Formula  System  Theory  Remark  Isotropic ¹H hyperfine coupling [MHz]  Principal ¹H hyperfine value (smallest in size) [MHz]  Principal ¹H hyperfine value (middle in size) [MHz]  Principal ¹H hyperfine value (largest in size) [MHz]
amorphous InGaZnO$_4$ generated with a cooling rate of 270 K/ps  H atom (neighbours Ga at 1.66 Å (which has 2 O), In at 2.06 Å (4 O); nearest O at 2.54 and 2.75 Å) at an O vacancy holding one H (charge 0; as H on metal; the missing O was bonded to 1 In, 1 Ga and 1 Zn; nearest metals Ga at 1.3 Å, Zn at 2.2 Å, In at 2.3 Å, In at 3.1 Å and Ga at 3.5 Å)  r²SCAN  not checked against measurements; a learned potential made the glass; it may ionize in a larger cell; this form is never the stable one in HSE06  218  214  216  223